DFT results

Compound	Symmetry	Theory	Width of the energy range where the principal components of Re ε differ in sign [eV]	Average imaginary part of the interband relative permittivity (800–2500 nm)
intermetallic Y₃Zn₈In	R3m	DFT (r2SCAN)	0.00	59